Simulation summary

r²SCAN+rVV10 predicts that Y3In3USe8 (R-3m) has a NN U–Se separation of 2.85 Å, a NN Y–Se separation of 2.86 Å and a NN In–Se separation of 3.25 Å.

DFT-r2SCAN predicts that As2CeHoO2Zn2 (P4mm, no. 99) has an enthalpy of formation of -2.03 eV per atom.

DFT-r2SCAN gives La2PdCu3Ge4 (P-4m2) a worst-axis ρ_0λ of 24.5 ×10⁻¹⁶ Ω m².

DFT-r2SCAN predicts that CSi2Sr2Tc2 (C2/m, no. 12) has a density of electronic states at ε_F of 0.57 per eV per atom.

r²SCAN+rVV10 gives C6H9ClN2O6P2 (P-1, no. 2) a number of electrons in occupied 2p states per C atom of 2.7, an occupied C 2p band centre relative to the VBM of -5.70 eV, a number of electrons in occupied 1s states per H atom of 0.5, an occupied H 1s band centre relative to the VBM of -7.35 eV, a number of electrons in occupied 3p states per P atom of 1.3 and an occupied P 3p band centre relative to the VBM of -6.42 eV.

DFT-r2SCAN gives the Ce-Tl compound Ce3Tl (Pm-3m, no. 221) a lightness (L*) of 83, a colour parameter a* of 1, a CIE b* of 6 and a C*_ab of 6.

r²SCAN+rVV10 predicts that rubidium lead indium telluride (RbPbInTe3) (Cmcm, no. 63) has a mean atomic volume of 37.5 Å³ per atom.

r²SCAN+rVV10 predicts that the Ca-Ag-Au-Bi compound Ca2AgAuBi2 (Pm, no. 6) has a Ca 3d partial density of states at the Fermi level per eV per Ca atom of 0.022, an Ag 4d partial density of states at the Fermi level per eV per Ag atom of 0.004, an Au 5d partial density of states at the Fermi level per eV per Au atom of 0.006, a Bi 6s partial density of states at the Fermi level per eV per Bi atom of 0.004 and a Bi 6p partial density of states at the Fermi level per eV per Bi atom of 0.044.

DFT-r2SCAN gives the Ni-Ga-Al compound Ni5Ga2Al (I4/mmm, no. 139) a volume-normalised absorption cross-section of a small spherical particle in water over 400–700 nm of 23 μm²/μm³ and a volume-normalised absorption cross-section of a small spherical particle in water over 700–1350 nm of 4.5 μm²/μm³.

DFT-r2SCAN predicts that gold gallium germanide (Au4GaGe) (P4/mmm, no. 123) has a lightness (L*) of 89, a colour parameter a* of 3, a CIE b* of 14 and a C*_ab of 14.

r²SCAN+U gives MnNbO4 (Pm) a m_e* (DOS) of 4.0 m₀, a N_c at 300 K of 2e+20 per cm³, an energy distance to the next-lowest conduction band with the same spin orientation of 1.07 eV, a hole effective mass of 2.0 m₀, a density-of-states mass m_d* for holes of 2.2 m₀ and an effective density of states for holes at T = 300 K of 8.4e+19 per cm³.

DFT-r2SCAN gives DyRh2Si2 (I4/mmm) a lightness (L*) of 79, a colour parameter a* of -5, a CIE b* of 13 and a C*_ab of 13.

DFT-r2SCAN gives AsC2STi4 (P-6m2, no. 187) a mean Bader charge on titanium atoms of 1.63 e, a mean Bader charge on carbon atoms of -2.02 e, a mean Bader charge on arsenic atoms of -1.19 e and a mean Bader charge on sulfur atoms of -1.30 e.

DFT-r2SCAN gives calcium iridium germanide (Ca2IrGe3) (Fmmm, no. 69) a volume-normalised absorption cross-section of a small spherical particle in water over 400–700 nm of 16 μm²/μm³ and a volume-normalised absorption cross-section of a small spherical particle in water over 700–1350 nm of 5.2 μm²/μm³.

DFT-r2SCAN predicts that the Sc-Ti-Ir-Zn compound ScTiIrZn (F-43m, no. 216) has a modulus of rigidity of 47.7 GPa, a Young modulus of 129 GPa, a ν of 0.35, a volumetric mass density of 9.00 g/cc, an incompressibility K of 148 GPa and a Ranganathan–Ostoja-Starzewski anisotropy index of 0.11.

r²SCAN+rVV10 predicts that manganese tantalum selenide (MnTaSe4) (P2/m, no. 10) has a site-projected magnetic moment of Mn of 3.71 μ_B and a site-projected magnetic moment of Ta of 0.20 μ_B.

DFT-r2SCAN gives plutonium chloride (PuCl3) (P63/m, no. 176) a site-projected magnetic moment of Pu of 4.79 μ_B.

r²SCAN+rVV10 gives vanadium fluoride (VF5) (Pnma, no. 62) a volumetric mass density of 3.12 g/cc.

r²SCAN+rVV10 predicts that rubidium uranium plutonium sulfide (Rb3UPu3S8) (R-3m, no. 166) has a mean Bader atomic volume of rubidium of 28.4 Å³, a mean Bader atomic volume of uranium of 19.8 Å³, a mean Bader atomic volume of plutonium of 20.9 Å³ and a mean Bader atomic volume of sulfur of 33.1 Å³.

DFT-r2SCAN gives cesium europium fluoride (Cs3EuF7) (Cm, no. 8) an opposite-spin valence band edge below the VBM of 0.13 eV and an absolute difference between majority- and minority-spin CBM energies of 3.82 eV.

DFT-r2SCAN gives the La-Rh-Pd-Au compound LaRhPdAu (Pmmm, no. 47) a lightness (L*) of 76, a colour parameter a* of 1, a CIE b* of 1 and a C*_ab of 1.

DFT-HSE06 predicts that YbF3 (Pnma) has a computed band gap of 6.34 eV.

DFT-r2SCAN gives lanthanum gold silicide (La5Au2Si2) (Cmce, no. 64) a shortest Si–Si bond length of 2.56 Å, a NN La–Au separation of 3.13 Å and a NN La–Si separation of 3.17 Å.

DFT-r2SCAN gives copper gold aluminum sulfide (Cu2AuAlS4) (I-42m, no. 121) a real permittivity ε′ at 633 nm of 0.01 and an ε″(633 nm) of 0.75.